Calculated properties

Crystal, Space group, Theory, net magnetic moment μ [μ_B/atom]
Fe4SbAs, "Imma, no. 74", HSE03, 2.02
Cd3RuFe2, "P4/mmm, no. 123", r²SCAN, 1.11